- Li₆CeU₂N₆ (P3̄): DFT-r2SCAN D(E_F) 0.34 per eV per atom
- Yb₃AuO₆ (P1̄): DFT-r2SCAN electron DOS mass m_de 27 mₑ, electron effective density of states (Nc) at 300 K 3.4e+21 cm^-3, energy separation to the next conduction band of the same spin 0.00 eV, m_h* 6.1 mₑ, m_h* (DOS) 7.7 mₑ, valence band effective density of states N_v at 300 K 5.3e+20 cm^-3
- Y6CO2N2 (C2/m): DFT-r2SCAN compression modulus 128 GPa
- Co3U2O8 (Pnnm): r²SCAN+U average electron effective mass 8.30 mₑ